DFT results

According to r2SCAN+rVV10 with HSE06 band edges, ZrSSe/SnSe2 bilayer has a CBO (top layer − the bottom layer) of 0.126 eV.
At the r2SCAN with hybrid band edges level, GaN with an a-Ge0.9La0.1O1.42N0.35 overlayer (remark: a learned potential made the glass; this method failed a lab check: barrier for electrons) shows a CBO (insulator relative to the semiconductor) of 0.858 eV.
According to r2SCAN+rVV10 with HSE06 band edges, the GeAsSe(001)/KAlF4(001) heterointerface has a VBO (film − the substrate) of 2.20 eV and a CBO (film − the substrate) of -5.22 eV.
According to r2SCAN+rVV10 with HSE06 band edges, BPO4(100) contacted by Ru(10-10) (remark: this method failed a lab check: a barrier's change between two metals on one substrate) has an n-type SBH of 1.98 eV and a p-type SBH of 7.66 eV.
According to r²SCAN, GaN with an a-La0.7Si0.3O1.65 overlayer (remark: a learned potential made the glass) has a ρ (insulator) of 5.313 g/cc and an ion-clamped dielectric constant of the insulator of 3.626.
At the r2SCAN+rVV10 level, a film of CaAgAs(10-10) on hexagonal MoS2(0001) shows an interface separation energy of 0.67 J m⁻², a closest atomic contact across the interface of 2.87 angstrom and an interface dipole of -1.36 eV.
According to dielectric-dependent PBE0, GaN with an a-Mg0.6Y0.4O1.2 overlayer (remark: a learned potential made the glass) has a calculated band gap of the dielectric of 5.739 eV.
According to r2SCAN+rVV10, a film of Bi2Se3(0001) on SiC(110) [F-43m] has an interface separation energy of 0.66 J m⁻², a closest atomic contact across the interface of 2.03 angstrom and an interface dipole of -0.31 eV.
According to r²SCAN, Ge(100) with a HfW2 overlayer has an interface energy of 0.58 J m⁻².
At the r2SCAN+rVV10 level, R-3m Bi(01-12) on P2/c ZnWO4(010) shows a closest atomic contact across the interface of 3.30 angstrom and an interface dipole of -0.25 eV.
At the r2SCAN with HSE06 band edges level, BAs(001) with a Zr3Cu4Si2 overlayer (remark: this method failed its lab check) shows an n-type SBH of 1.04 eV and a p-type SBH of 0.72 eV.
According to r2SCAN with HSE06 band edges, Si(111) with a LaZn5 overlayer (remark: this method failed its lab check) has an n-type SBH of 0.41 eV and a p-type SBH of 0.71 eV.
At the r2SCAN+rVV10 level, monolayer α-In2Se3 (tetrahedral In down) on Pt(111) shows a work per unit area to rigidly separate the interface of 0.943 J m⁻², a height of the monolayer above the substrate surface of 2.396 angstrom, a contact work function of 5.844 eV and a sheet-induced vacuum level shift of 0.131 eV.
At the r2SCAN+rVV10 level, R-3m Sr3P2O8(0001) on Pnma BeAl2O4(100) shows an interface separation energy of 2.15 J m⁻², a closest atomic contact across the interface of 1.80 angstrom and an interface dipole of -2.17 eV.
At the r²SCAN level, the crystalline TaVN2/a-HfSiO4 interface (remark: a learned potential made the glass) shows a vacuum WF of the gate electrode with the dielectric removed of 2.961 eV and an unrelaxed Wad of 1.503 J m⁻².
At the dielectric-dependent PBE0 level, Ge7Sn with an a-P0.7Ti0.3O2.35 overlayer (remark: a learned potential made the glass; this method failed its lab check) shows a calculated band gap of the dielectric of 6.182 eV.